First-principles data

When SrLa₃VO₈ [Cmcm, orthorhombic] is calculated with PBE+U, the net spin moment is 0.0 μ_B/atom.